{"compound": "HgGa4As4S", "space_group": "Cm", "system": "neutral vacant arsenic site (Va_As) (site 4 of 4), 30-site supercell, all Δμ = 0 relative to the elemental phases", "method": "PET-OMat-S (machine-learned potential)", "defect formation energy [eV]": 2.90}
{"compound": "Hf4Zr3C7", "space_group": "R-3m", "system": "neutral vacant carbon site (Va_C) (site 4 of 4), 42-site supercell, all Δμ = 0 relative to the elemental phases", "method": "MS-B86bl", "remark": "doubtful: it includes the strain energy of another functional's geometry", "defect formation energy [eV]": 0.91}
{"compound": "Nb3MoRu2", "space_group": "P4/mmm", "system": "neutral ruthenium antisite on the niobium site (Ru_Nb) (14-fold site), 24-site supercell, all Δμ = 0 relative to the elemental phases", "method": "SCAN", "remark": "doubtful: it includes the strain energy of another functional's geometry", "defect formation energy [eV]": 1.19}
{"compound": "WC-type ZrSe", "system": "neutral interstitial oxygen atom (O_i), 54-atom supercell, Se-rich conditions", "method": "HSE06 hybrid DFT", "remark": "doubtful: it includes the strain energy of another functional's geometry", "defect formation energy [eV]": -3.76}
{"compound": "Fe5Rh", "space_group": "P-3m1", "system": "neutral vacant rhodium site (Va_Rh), 36-atom supercell, Fe-rich conditions", "method": "PET-OMat-S (machine-learned potential)", "defect formation energy [eV]": 2.22}
{"compound": "Pt6PdSn", "space_group": "P4/mmm", "system": "neutral vacant platinum site (Va_Pt) (next to 4 Pd and 8 Pt), 32-site supercell, all Δμ = 0 relative to the elemental phases", "method": "DFT (PBEsol)", "defect formation energy [eV]": 1.71}
{"compound": "Li2HfTeO6", "space_group": "R3", "system": "neutral vacant oxygen site (Va_O) (4-fold site), 70-site supercell, all Δμ = 0 relative to the elemental phases", "method": "r2SCAN+D3(BJ)", "remark": "doubtful: the cell isn't fully relaxed", "defect formation energy [eV]": 3.35}
{"compound": "TaMoCo4Pt2", "space_group": "Amm2", "system": "neutral platinum antisite on the tantalum site (Pt_Ta), 32-site supercell, all Δμ = 0 relative to the elemental phases", "method": "BEEF-vdW", "remark": "doubtful: it includes the strain energy of another functional's geometry", "defect formation energy [eV]": 1.97}
{"compound": "NiGe2", "space_group": "Fm-3m", "system": "neutral vacant germanium site (Va_Ge), 24-atom supercell, Ge-rich conditions", "method": "DFT (PBEsol)", "defect formation energy [eV]": 1.05}
{"compound": "BaAu2O2", "space_group": "I41/amd", "system": "neutral O interstitial, 30-atom cell, from the pure elements", "method": "r2SCAN+D3(BJ)", "defect formation energy [eV]": 0.31}
{"compound": "Y4PtAl3", "space_group": "Pmm2", "system": "neutral vacant aluminum site (Va_Al) (site 1 of 3), 32-site supercell, all Δμ = 0 relative to the elemental phases", "method": "r2SCAN meta-GGA", "defect formation energy [eV]": 1.28}
{"compound": "Hf2NbAl", "space_group": "Cmcm", "system": "neutral Hf interstitial, 32-atom cell, from the pure elements", "method": "r2SCAN meta-GGA", "defect formation energy [eV]": 4.66}